Calculations on the (1 0 0) face of W4Ti [C2/m] (6.4 Å thick film) with GGA-PBEsol yield a surface energy of 3.8 J/m². Calculations on the (11-20) surface of Sn2SbBr [P-6m2] (4.3 Å film) with HSE yield a CBM depth below vacuum of 4.1 eV. Calculations on ZnPtZr2 [P4mm] with rVV10 yield an E_form of -0.6 eV atom⁻¹. Calculations on Pt2AuAg [C2/m] with GGA-PBEsol (remark: without LO-TO splitting) yield a maximum zone-center phonon frequency (no LO-TO splitting) of 197 cm⁻¹. Calculations on Pb2TeS [P4/mmm] with r²SCAN yield a bulk modulus K of 50 GPa. Calculations on the (11-20) face of Zn2SSe [R3m] (7.8 Å thick film) with HSEsol yield an ionization potential of 6.6 eV. With PBE+D3(BJ), we obtain for HfGeTe4 [Cmc2_1] an E_form of -0.5 eV atom⁻¹. Calculations on the (0 1 0) face of WNb [Cmmm] (6.8 Å thick film) with r²SCAN+SOC yield a surface energy of 2.9 J/m². Calculations on a 2D sheet of Ga2SeS [Cm] (4-layer stack) with PBE0@PBE (remark: doubtful) yield a CBM depth below vacuum of 3.1 eV. Calculations on Li_Ta (q = 0) in NbTaLi2O6 [R3] (40-atom simulation cell, with respect to the elemental phases) with GGA-PBEsol yield a formation energy E_f of 13.1 eV. With GGA-PBEsol, we obtain for the (1 0 0) face of Hg3S2Se [I-4m2] (4.2 Å thick film) a CBM depth below vacuum of 4.3 eV. With mBJ, we obtain for Ba_Y (site 2 of 2) in InScY2N4 [Cm] (with 25% barium) a net μ_spin per cell of 1 μ_B and a maximum site-projected spin moment of 0.438 μ_B. With GGA-PBEsol, we obtain for Bi_Sn in SnHfO4 [Cmmm] (+3% (001) epitaxial strain ({001} in tetragonal indexing), dopant fraction 1/4) (remark: doubtful) a net μ_spin per cell of 0.182 μ_B and a maximum site-projected spin moment of 0.035 μ_B. With PET-OMat-S (machine-learned potential), we obtain for the (0 1 0) face of GeSc2Se2Te2 [Imm2] (8.6 Å thick film) a surface energy of 0.2 J/m². Calculations on Cd_Li (site 2 of 3) in layered MnLi2O3 (1/12 substitution) with DFT-LDA (remark: doubtful) yield a net μ_spin per cell of 0.002 μ_B and a maximum site-projected spin moment of 2.217 μ_B. With GGA-PBE, we obtain for V_B (q = 0) (3-fold site) in B2NP [P3m1] (36-atom simulation cell, with respect to the elemental phases) (remark: doubtful: it includes the strain energy of another functional's geometry) a formation energy E_f of 0.6 eV.